Computed values

r²SCAN+rVV10 gives amorphous Si81B19 oxide (remark: a learned potential made the glass) a density of 2.074 g/cm3, a modulus of elasticity of 54.6 GPa, a mean cationic coordination number ⟨CN⟩ of 3.81, an avg. bond length of 1.583 Å and a formation energy E_f of -2.89 eV/atom.
r²SCAN+rVV10 predicts that amorphous Si50B40Al10 oxide (remark: a learned potential made the glass) has a density of 2.120 g/cm3, a modulus of elasticity of 48.1 GPa, a mean cationic coordination number ⟨CN⟩ of 3.60, an avg. bond length of 1.547 Å and a formation energy E_f of -2.81 eV/atom.
r²SCAN gives glassy Si0.66La0.34O1.447N0.255 (remark: a learned potential made the glass) a static relative permittivity εr of 12.6.
r²SCAN with HSE06's shift predicts that amorphous As40Se35Te25 (remark: a learned potential made the glass; this method failed a lab check: Tauc gap, between like materials) has a calculated Tauc gap energy ET of 1.08 eV.
r²SCAN+rVV10 gives glassy Si25Ga15Ag10S50 (remark: a learned potential made the glass) a density of 3.312 g/cm3, a modulus of elasticity of 43.5 GPa, a mean coordination of 3.37, an avg. bond length of 2.337 Å and a formation energy E_f of -0.434 eV/atom.
r²SCAN with HSE06's shift predicts that amorphous As27Si8Se35Te30 (remark: a learned potential made the glass) has an index of refraction at 1550 nm of 3.296.
r²SCAN with HSE06's shift gives glassy P5Te49Se46 (remark: a learned potential made the glass; this method failed a lab check: Tauc gap, between like materials) a calculated Tauc gap energy ET of 0.658 eV.
r²SCAN+rVV10 predicts that glassy Si0.89Y0.06Al0.05O0.293N1.101 (remark: a learned potential made the glass) has a density of 3.134 g/cm3, a modulus of elasticity of 209 GPa, a mean cationic coordination number ⟨CN⟩ of 4.19, an avg. bond length of 1.796 Å and a formation energy E_f of -1.48 eV/atom.
r²SCAN with HSE06's shift gives glassy 86Ta2O5–14Bi2O3 (mol%) (remark: a learned potential made the glass) a calculated Tauc gap energy ET of 4.49 eV and an index of refraction at 633 nm of 2.142.
r²SCAN gives glassy Si0.63Y0.37O1.167N0.432 (remark: a learned potential made the glass) a static relative permittivity εr of 10.3.
r²SCAN gives glassy 70Al2O3–30La2O3 (mol%) (remark: a learned potential made the glass) a static relative permittivity εr of 14.2.
r²SCAN with HSE06's shift gives glassy 45MgO–36.7SiO2–11.2B2O3–7.1Al2O3 (mol%) (remark: a learned potential made the glass) a calculated Tauc gap energy ET of 6.06 eV and an index of refraction at 633 nm of 1.581.
r²SCAN with HSE06's shift gives glassy Ge30S50Te20 (remark: a learned potential made the glass; this method failed a lab check: Tauc gap, between like materials) a calculated Tauc gap energy ET of 1.32 eV.
r²SCAN gives amorphous Zn76Ge24 oxide (remark: a learned potential made the glass) a static relative permittivity εr of 10.8.
r²SCAN predicts that glassy W45B40Si10Mo5 (remark: a learned potential made the glass) has a density of 13.25 g/cm3, a mean coordination of 10.7, an avg. bond length of 2.536 Å and a formation energy E_f of 0.0417 eV/atom.
r²SCAN with HSE06's shift gives glassy 50TiO2–19Nb2O5–31ZrO2 (mol%) (remark: a learned potential made the glass) a calculated Tauc gap energy ET of 4.15 eV and an index of refraction at 633 nm of 2.263.
r²SCAN with HSE06's shift predicts that glassy Ge33Si17Se30Te20 (remark: a learned potential made the glass; this method failed a lab check: Tauc gap, between like materials) has a calculated Tauc gap energy ET of 0.883 eV.
r²SCAN+rVV10 predicts that glassy Ge37Si5Se58 (remark: a learned potential made the glass) has a density of 4.412 g/cm3, a modulus of elasticity of 22.4 GPa, a mean coordination of 2.81, an avg. bond length of 2.426 Å and a formation energy E_f of -0.200 eV/atom.
r²SCAN predicts that amorphous Zn60Ge26Al14 oxide (remark: a learned potential made the glass) has a static relative permittivity εr of 11.1.
a learned potential gives glassy Si20Ge10S70 a density of 1.786 g/cm3, an atomic number density of 30.46 atoms/nm³ and a mean coordination number ⟨r⟩ of 2.613.
r²SCAN with HSE06's shift gives glassy 68.4SiO2–19.7K2O–11.8P2O5 (mol%) (remark: a learned potential made the glass) a calculated Tauc gap energy ET of 6.61 eV and an index of refraction at 633 nm of 1.482.
r²SCAN with HSE06's shift predicts that glassy 78ZnO–17WO3–5SiO2 (mol%) (remark: a learned potential made the glass) has a calculated Tauc gap energy ET of 3.68 eV and an index of refraction at 633 nm of 1.972.
r²SCAN+rVV10 predicts that glassy 88.3ZnO–11.7Ga2O3 (mol%) (remark: a learned potential made the glass) has a density of 5.327 g/cm3, a modulus of elasticity of 83.9 GPa, a mean cationic coordination number ⟨CN⟩ of 4.13, an avg. bond length of 1.957 Å and a formation energy E_f of -1.64 eV/atom.
r²SCAN with HSE06's shift gives amorphous La75Nb25 oxide (remark: a learned potential made the glass) a calculated Tauc gap energy ET of 4.59 eV and an index of refraction at 633 nm of 2.098.
r²SCAN gives amorphous Si43C32N25 at 2.767 g/cm³ (remark: a learned potential made the glass) a static relative permittivity εr of 12.1.
r²SCAN with HSE06's shift predicts that glassy Sb32Ge18Ga10S40 (remark: a learned potential made the glass; this method failed a lab check: Tauc gap, between like materials) has a calculated Tauc gap energy ET of 0.604 eV.
r²SCAN+rVV10 predicts that glassy Si0.63Al0.22B0.1Y0.05O0.907N0.605 (remark: a learned potential made the glass) has a density of 2.873 g/cm3, a modulus of elasticity of 138 GPa, a mean cationic coordination number ⟨CN⟩ of 4.11, an avg. bond length of 1.761 Å and a formation energy E_f of -2.18 eV/atom.
r²SCAN+rVV10 gives glassy Sb39Ga21Te40 (remark: a learned potential made the glass) a density of 5.722 g/cm3, a modulus of elasticity of 28.5 GPa, a mean coordination of 3.10, an avg. bond length of 2.776 Å and a formation energy E_f of -0.0947 eV/atom.
r²SCAN gives glassy 35.1In2O3–37.8SiO2–27WO3 (mol%) (remark: a learned potential made the glass) a static relative permittivity εr of 11.6.
HSE gives amorphous Si86Al14 oxide (remark: a learned potential made the glass) a calculated gap with tail states of 6.31 eV.
r²SCAN+D3 predicts that glassy Ge30As27S43 (remark: a learned potential made the glass) has an energy of formation of -0.124 eV/atom.
r²SCAN with HSE06's shift gives glassy 90TiO2–10PbO (mol%) (remark: a learned potential made the glass) a calculated Tauc gap energy ET of 3.92 eV and an index of refraction at 633 nm of 2.432.